First-principles data

When Na8Mg9Al6SiP16 (space group P1) is calculated with r²SCAN, the shear modulus is 30 GPa and the Young's modulus is 73 GPa. When NaPd2 (space group Fd-3m) is calculated with r²SCAN, the shear modulus is 45 GPa and the Young's modulus is 117 GPa. When Co5Ga3 (space group Cmmm) is calculated with r²SCAN, the shear modulus is 90 GPa and the Young's modulus is 234 GPa. When Ca3ScAlSiS8 (space group P21/c) is calculated with r²SCAN, the shear modulus is 19 GPa and the Young's modulus is 50 GPa. We ran r2SCAN+rVV10 on Pb2LuTaO6 (space group R3) and found that its shear modulus is 47 GPa and its Young's modulus is 125 GPa. When Ta2O5 (space group C2/m) is calculated with r²SCAN, the shear modulus is 69 GPa and the Young's modulus is 178 GPa. In experiments on Ta2O5 (amorphous), the Young's modulus is 140 GPa (500 nm thick deposited film, nanoindentation). In experiments on Ta2O5 (phase not stated), the shear modulus is 58 GPa (effective C44 of textured sputtered film, surface acoustic waves). We ran r²SCAN on Nb12N13 (space group I-4m2) and found that its shear modulus is 213 GPa and its Young's modulus is 526 GPa. We ran r2SCAN+rVV10 on La5AuTe4 (space group C2/m) and found that its shear modulus is 27 GPa and its Young's modulus is 69 GPa. When HfAs2O7 (space group Pa-3) is calculated with r²SCAN, the shear modulus is 31 GPa and the Young's modulus is 85 GPa. We ran r2SCAN+rVV10 on Bi3SbS6 (space group Pmc2_1) and found that its shear modulus is 17 GPa and its Young's modulus is 43 GPa. When RbSr5Cr8P8 (space group Cm) is calculated with r2SCAN+rVV10, the shear modulus is 20 GPa and the Young's modulus is 49 GPa. We ran r2SCAN+rVV10 on Nb2SiS6 (space group P-3m1) and found that its shear modulus is 32 GPa and its Young's modulus is 79 GPa. When Cs2Pd9Pt6Te30 (space group P-31m) is calculated with r²SCAN, the shear modulus is 23 GPa and the Young's modulus is 60 GPa. We ran r2SCAN+rVV10 on RaThO3 (space group Pm-3m) and found that its shear modulus is 57 GPa and its Young's modulus is 147 GPa. We ran r²SCAN on LaBiGa2O6 (space group Cmc21) and found that its shear modulus is 61 GPa and its Young's modulus is 155 GPa. We ran r²SCAN on Sc12AlSe16 (space group P-4m2) and found that its shear modulus is 44 GPa and its Young's modulus is 108 GPa. When MoSb2S (space group P-1) is calculated with r²SCAN, the shear modulus is 30 GPa and the Young's modulus is 74 GPa. When Ni2GeSi (space group P21/m) is calculated with GGA-PBEsol, the shear modulus is 77 GPa and the Young's modulus is 200 GPa. We ran r2SCAN+rVV10 on Sn (space group I-43m) and found that its shear modulus is 21 GPa and its Young's modulus is 54 GPa. When Sn (β, I41/amd) is measured, the shear modulus is 18.4 GPa (293 K) and the Young's modulus is 50 GPa. We ran r²SCAN on NaBa2Y3Ag3Te9 (space group Cmcm) and found that its shear modulus is 15 GPa and its Young's modulus is 38 GPa. We ran r2SCAN+rVV10 on FrGaTe2 (space group I4/mcm) and found that its shear modulus is 11 GPa and its Young's modulus is 28 GPa. We ran r²SCAN on Na4Zn3S5 (space group Pnma) and found that its shear modulus is 26 GPa and its Young's modulus is 67 GPa. When KNaBaCu4O8 (space group Fmm2) is calculated with r2SCAN+U, the shear modulus is 19 GPa and the Young's modulus is 53 GPa. We ran r²SCAN on Cs18Ti4O17 (space group P-1) and found that its shear modulus is 9 GPa and its Young's modulus is 24 GPa. When Ta3WCo8BeGa3 (space group Pm-3m) is calculated with r²SCAN, the shear modulus is 107 GPa and the Young's modulus is 276 GPa. We ran r2SCAN+D4 on LiBiO2(OH)2 (space group Pm) and found that its shear modulus is 28 GPa and its Young's modulus is 72 GPa. We ran r²SCAN on W3Re2C4 (space group P6_3/mmc) and found that its shear modulus is 290 GPa and its Young's modulus is 704 GPa. When CaNiSi2O6 clinopyroxene is calculated with r²SCAN, the shear modulus is 69 GPa and the Young's modulus is 176 GPa. When ZnNi12O6(OH)10F4 (space group C2/m) is calculated with r2SCAN+U, the shear modulus is 48 GPa and the Young's modulus is 124 GPa. We ran r²SCAN on LiFe7Co16Sn7P (space group I4mm) and found that its shear modulus is 86 GPa and its Young's modulus is 221 GPa. When Ru2AlGe2 (space group I4/mmm) is calculated with r²SCAN, the shear modulus is 72 GPa and the Young's modulus is 191 GPa. We ran r²SCAN on Nd2Ni2In (space group Cmmm) and found that its shear modulus is 32 GPa and its Young's modulus is 83 GPa.